| compound | case | functional | remark | Gibbs energy of the Si–O cleavage transition state (TS2) at 25 °C measured from the reactants at infinite separation [kJ mol⁻¹] |
|---|---|---|---|---|
| acid hydrolysis of the Si–O bond in the low-k organosilicate cluster model Si(OSiH₃)(CH₃)₂-OSiH₃ by aqueous H₃O⁺ | 3 further explicit waters, etchant at 1 mol/L, associative path | LC-ωPBE-D3(BJ)/SMD//B3LYP-D4 | this method missed its lab check; in ωB97M-V/SMD it lies below a neighboring minimum, so is no barrier from that side; probably too high, as the hydronium must stay beside the bond | 81.6 |